DFT results

| compound | system | theory | remark | log10[uptake rate on Ru(0001) / uptake rate on HfO2] at 150 °C | log10[uptake rate on Ru(0001) / uptake rate on HfO2] at 250 °C | log10[uptake rate on Ru(0001) / uptake rate on HfO2] at 350 °C |
|---|---|---|---|---|---|---|
| pristine Ru(0001) compared to a-HfO2 with a surface OH density of 6.7 per nm² | initial uptake of tetrakis(dimethylamido)hafnium after the inhibitor benzaldehyde (100 Pa; a full layer wherever it stays), under 10 Pa of precursor | transition-state theory on rev-vdW-DF2//r2SCAN+rVV10 (no better than guessing on published processes) | this method missed its lab check on sticking probabilities; first steps on ideal surfaces, not a film's selectivity; one patch of a glass that a learned potential made; this approach missed its lab check on selectivity; uptake on Ru(0001) may be too high | -5.9 | -6.8 | -7.2 |